| Crystal | Space group | Case | Method | Remark | Result |
|---|---|---|---|---|---|
| MgGa2HfO6 | R3 | - | r2SCAN | - | onset energy of strong light absorption (abs. coeff. 10/μm) 5.261 eV; 589 nm reflectivity 11.06 %; optical constant n at 589 nm 1.996; optical extinction coefficient at a wavelength of 589 nm 0.000; optical constant n at 193 nm 2.543; optical extinction coefficient at a wavelength of 193 nm 0.543 |
| Al₂GeS | I-42d, #122 | - | r2SCAN | - | onset energy of strong light absorption (abs. coeff. 10/μm) 2.464 eV; 589 nm reflectivity 32.77 %; optical constant n at 589 nm 3.676; optical extinction coefficient at a wavelength of 589 nm 0.084; optical constant n at 193 nm 1.503; optical extinction coefficient at a wavelength of 193 nm 2.066 |
| CsCaSbCl₆ | P312, #149 | biaxial ε_∥ = +0.5%, (0001) plane | PBEsol | - | onset energy of strong light absorption (abs. coeff. 10/μm) 3.562 eV; 589 nm reflectivity 11.08 %; optical constant n at 589 nm 1.998; optical extinction coefficient at a wavelength of 589 nm 0.000; optical constant n at 193 nm 1.008; optical extinction coefficient at a wavelength of 193 nm 0.217 |
| HfSn₂PtS₈ | P3m1, #156 | +3.6% equibiaxial strain in (0001), other strain components zero | r²SCAN+rVV10 | - | onset energy of strong light absorption (abs. coeff. 10/μm) 1.966 eV; 589 nm reflectivity 33.04 %; optical constant n at 589 nm 3.518; optical extinction coefficient at a wavelength of 589 nm 0.776; optical constant n at 193 nm 2.195; optical extinction coefficient at a wavelength of 193 nm 1.696 |
| BaSr3O8 | Pmm2 | +1.12% shear strain between [001] and [100] | TASK | - | onset energy of strong light absorption (abs. coeff. 10/μm) 7.740 eV; 589 nm reflectivity 5.279 %; optical constant n at 589 nm 1.597; optical extinction coefficient at a wavelength of 589 nm 0.000; optical constant n at 193 nm 1.740; optical extinction coefficient at a wavelength of 193 nm 0.008 |
| chalcopyrite MgGeP₂ | - | - | r2SCAN | - | onset energy of strong light absorption (abs. coeff. 10/μm) 2.533 eV; 589 nm reflectivity 30.80 %; optical constant n at 589 nm 3.495; optical extinction coefficient at a wavelength of 589 nm 0.001; optical constant n at 193 nm 1.748; optical extinction coefficient at a wavelength of 193 nm 2.423 |
| KCO₂H | Cmcm, #63 | biaxial ε_∥ = +2%, (100) plane | HSE06 | - | onset energy of strong light absorption (abs. coeff. 10/μm) 7.275 eV; 589 nm reflectivity 3.628 %; optical constant n at 589 nm 1.471; optical extinction coefficient at a wavelength of 589 nm 0.000; optical constant n at 193 nm 1.662; optical extinction coefficient at a wavelength of 193 nm 0.003 |
| MgB₂GeO₆ | R-3, #148 | 8 GPa | r²SCAN+rVV10 | - | onset energy of strong light absorption (abs. coeff. 10/μm) 6.950 eV; 589 nm reflectivity 7.771 %; optical constant n at 589 nm 1.773; optical extinction coefficient at a wavelength of 589 nm 0.000; optical constant n at 193 nm 2.045; optical extinction coefficient at a wavelength of 193 nm 0.072 |
| SrAu₂GeS₄ | I222, #23 | - | EV93 | - | onset energy of strong light absorption (abs. coeff. 10/μm) 2.546 eV; 589 nm reflectivity 24.70 %; optical constant n at 589 nm 2.976; optical extinction coefficient at a wavelength of 589 nm 0.028; optical constant n at 193 nm 2.330; optical extinction coefficient at a wavelength of 193 nm 1.826 |
| Cu₂SO₃ | P2₁/c, #14 | biaxial ε_∥ = -1.6%, (010) plane | r2SCAN | - | onset energy of strong light absorption (abs. coeff. 10/μm) 2.432 eV; 589 nm reflectivity 21.45 %; optical constant n at 589 nm 2.706; optical extinction coefficient at a wavelength of 589 nm 0.211; optical constant n at 193 nm 1.757; optical extinction coefficient at a wavelength of 193 nm 0.812 |
| ZnGa₂S₂TeSe | P1, #1 | - | PBEsol | - | onset energy of strong light absorption (abs. coeff. 10/μm) 2.316 eV; 589 nm reflectivity 30.98 %; optical constant n at 589 nm 3.496; optical extinction coefficient at a wavelength of 589 nm 0.216; optical constant n at 193 nm 1.821; optical extinction coefficient at a wavelength of 193 nm 2.254 |
| Mg₃TeSe₂ | Immm, #71 | - | MS0 | - | onset energy of strong light absorption (abs. coeff. 10/μm) 3.645 eV; 589 nm reflectivity 21.79 %; optical constant n at 589 nm 2.751; optical extinction coefficient at a wavelength of 589 nm 0.013; optical constant n at 193 nm 2.474; optical extinction coefficient at a wavelength of 193 nm 2.126 |
| CsRbK₂Sr₄Bi₄ | I4mm, #107 | biaxial ε_∥ = +1.6%, (001) plane | DD-PBE0 | - | onset energy of strong light absorption (abs. coeff. 10/μm) 2.125 eV; 589 nm reflectivity 28.63 %; optical constant n at 589 nm 3.234; optical extinction coefficient at a wavelength of 589 nm 0.445; optical constant n at 193 nm 1.032; optical extinction coefficient at a wavelength of 193 nm 1.157 |
| CaHfSe₃ | Amm2, #38 | - | SCAN0 | - | onset energy of strong light absorption (abs. coeff. 10/μm) 2.808 eV; 589 nm reflectivity 24.31 %; optical constant n at 589 nm 2.945; optical extinction coefficient at a wavelength of 589 nm 0.000; optical constant n at 193 nm 1.850; optical extinction coefficient at a wavelength of 193 nm 1.538 |
| Ba₃ZnO₄ | Amm2, #38 | - | evGW0@r²SCAN | - | onset energy of strong light absorption (abs. coeff. 10/μm) 4.240 eV; 589 nm reflectivity 10.12 %; optical constant n at 589 nm 1.933; optical extinction coefficient at a wavelength of 589 nm 0.000; optical constant n at 193 nm 2.372; optical extinction coefficient at a wavelength of 193 nm 0.805 |
| SrZrTeO6 | P312 | at 6 GPa | HLE17 | - | onset energy of strong light absorption (abs. coeff. 10/μm) 4.537 eV; 589 nm reflectivity 9.619 %; optical constant n at 589 nm 1.899; optical extinction coefficient at a wavelength of 589 nm 0.000; optical constant n at 193 nm 2.096; optical extinction coefficient at a wavelength of 193 nm 0.485 |
| LiBa4Bi3O12 | Im-3m | on the lattice of LiBa4Ta3O12 | DD-r²SCANH | - | onset energy of strong light absorption (abs. coeff. 10/μm) 4.202 eV; 589 nm reflectivity 12.87 %; optical constant n at 589 nm 2.119; optical extinction coefficient at a wavelength of 589 nm 0.000; optical constant n at 193 nm 2.132; optical extinction coefficient at a wavelength of 193 nm 0.457 |
| MgGa₂GeO₆ | R3, #146 | lattice parameters set to MgGa₂SnO₆ values | r2SCAN | - | onset energy of strong light absorption (abs. coeff. 10/μm) 4.342 eV; 589 nm reflectivity 11.17 %; optical constant n at 589 nm 2.004; optical extinction coefficient at a wavelength of 589 nm 0.000; optical constant n at 193 nm 2.294; optical extinction coefficient at a wavelength of 193 nm 0.452 |
| Ba₃GeSe₄ | P4/mmm, #123 | lattice parameters set to Ba₃GeS₄ values | HSE06 | - | onset energy of strong light absorption (abs. coeff. 10/μm) 1.978 eV; 589 nm reflectivity 35.09 %; optical constant n at 589 nm 3.434; optical extinction coefficient at a wavelength of 589 nm 1.224; optical constant n at 193 nm 2.165; optical extinction coefficient at a wavelength of 193 nm 1.120 |
| SrBiO3 | C2/m | - | r2SCAN | - | onset energy of strong light absorption (abs. coeff. 10/μm) 1.390 eV; 589 nm reflectivity 11.33 %; optical constant n at 589 nm 1.481; optical extinction coefficient at a wavelength of 589 nm 0.725; optical constant n at 193 nm 2.092; optical extinction coefficient at a wavelength of 193 nm 1.326 |
| KBaP | F-43m, #216 | - | WC | - | onset energy of strong light absorption (abs. coeff. 10/μm) 1.982 eV; 589 nm reflectivity 31.52 %; optical constant n at 589 nm 3.440; optical extinction coefficient at a wavelength of 589 nm 0.616; optical constant n at 193 nm 1.194; optical extinction coefficient at a wavelength of 193 nm 1.553 |
| SbTeBr | P3m1 | - | DD-RSH-CAM | - | onset energy of strong light absorption (abs. coeff. 10/μm) 1.988 eV; 589 nm reflectivity 38.98 %; optical constant n at 589 nm 4.236; optical extinction coefficient at a wavelength of 589 nm 0.596; optical constant n at 193 nm 0.780; optical extinction coefficient at a wavelength of 193 nm 1.731 |
| InLuGe2O7 | C2/m | - | revPBE0 | - | onset energy of strong light absorption (abs. coeff. 10/μm) 6.440 eV; 589 nm reflectivity 8.190 %; optical constant n at 589 nm 1.802; optical extinction coefficient at a wavelength of 589 nm 0.000; optical constant n at 193 nm 2.143; optical extinction coefficient at a wavelength of 193 nm 0.147 |
| Ag₂HgGeS₂Te₂ | Aem2, #39 | - | HSE06 | - | onset energy of strong light absorption (abs. coeff. 10/μm) 1.996 eV; 589 nm reflectivity 33.41 %; optical constant n at 589 nm 3.609; optical extinction coefficient at a wavelength of 589 nm 0.661; optical constant n at 193 nm 2.079; optical extinction coefficient at a wavelength of 193 nm 1.902 |
| MgAl₂O₄ spinel | Fd-3m, #227 | uniaxial strain ∥ [111]: +1.5% | r2SCAN | doubtful: the k-mesh, or the interpolation on it, may be too coarse | onset energy of strong light absorption (abs. coeff. 10/μm) 6.631 eV |
| LaNa3Se3 | R-3 | - | r2SCAN | - | onset energy of strong light absorption (abs. coeff. 10/μm) 3.532 eV; 589 nm reflectivity 15.88 %; optical constant n at 589 nm 2.325; optical extinction coefficient at a wavelength of 589 nm 0.000; optical constant n at 193 nm 1.937; optical extinction coefficient at a wavelength of 193 nm 1.594 |
| NaSO₄ | P-1, #2 | - | PBEsol | - | onset energy of strong light absorption (abs. coeff. 10/μm) 5.317 eV; 589 nm reflectivity 6.243 %; optical constant n at 589 nm 1.666; optical extinction coefficient at a wavelength of 589 nm 0.000; optical constant n at 193 nm 1.787; optical extinction coefficient at a wavelength of 193 nm 0.150 |
| Ge3Si3C2 | Pmm2 | - | SCAN | - | onset energy of strong light absorption (abs. coeff. 10/μm) 2.356 eV; 589 nm reflectivity 34.42 %; optical constant n at 589 nm 3.803; optical extinction coefficient at a wavelength of 589 nm 0.361; optical constant n at 193 nm 1.546; optical extinction coefficient at a wavelength of 193 nm 2.952 |
| CaReF₆ | R-3, #148 | uniaxial strain ∥ [0001]: -2.4% | B1WC | doubtful: the cell may not be fully relaxed | onset energy of strong light absorption (abs. coeff. 10/μm) 7.615 eV; 589 nm reflectivity 3.220 %; optical constant n at 589 nm 1.437; optical constant n at 193 nm 1.582; optical extinction coefficient at a wavelength of 193 nm 0.002 |
| AuTlI₄ | C2/m, #12 | - | TASK | - | onset energy of strong light absorption (abs. coeff. 10/μm) 1.468 eV; 589 nm reflectivity 24.59 %; optical constant n at 589 nm 1.965; optical extinction coefficient at a wavelength of 589 nm 1.277; optical constant n at 193 nm 2.194; optical extinction coefficient at a wavelength of 193 nm 1.251 |
| Ba₃Sn₂GeF₁₈ | R32, #155 | - | r2SCAN | - | onset energy of strong light absorption (abs. coeff. 10/μm) 7.315 eV; 589 nm reflectivity 3.329 %; optical constant n at 589 nm 1.446; optical extinction coefficient at a wavelength of 589 nm 0.000; optical constant n at 193 nm 1.599; optical extinction coefficient at a wavelength of 193 nm 0.000 |
| NaYSSe | R3m, #160 | +3% shear deformation between [0001] and [1-100] | PBEsol | - | onset energy of strong light absorption (abs. coeff. 10/μm) 2.795 eV; 589 nm reflectivity 23.27 %; optical constant n at 589 nm 2.864; optical extinction coefficient at a wavelength of 589 nm 0.000; optical constant n at 193 nm 2.292; optical extinction coefficient at a wavelength of 193 nm 1.988 |